Task: estimate the GGA-PBEsol result for intermetallic Hf$_{2}$LiIn [P4/mmm, tetragonal].
Answer: room-temperature resistivity 33 μΩ·cm

Task: estimate the r²SCAN result for lanthanum yttrium sulfide (La$_{3}$YS$_{8}$) [P1, triclinic].
Answer: hole effective mass m$_{h}$* harmonically averaged over directions 1.164 m_0, G$_{VRH}$ 22.12 GPa, Hill-averaged Young's modulus 59.76 GPa, Voigt-Reuss-Hill Poisson ratio ν$_{VRH}$ 0.351 and longitudinal sound velocity v$_{l}$ (polycrystalline) 4.846 km/s

Q: What does HSE give for intermetallic HfZrMoCu [P4mm, tetragonal]?
A: The theoretical E$_{g}$ is 0.0 eV.

Task: estimate the rigid-ion Morse (force field) result for Sr2ZrSnO6 [C2/m].
Answer: G$_{VRH}$ 76.48 GPa, Hill-averaged Young's modulus 197.2 GPa, Voigt-Reuss-Hill Poisson ratio ν$_{VRH}$ 0.289, longitudinal sound velocity v$_{l}$ (polycrystalline) 6.663 km/s, transverse elastic wave velocity in the polycrystal 3.627 km/s and Debye temperature from elastic constants 502.9 K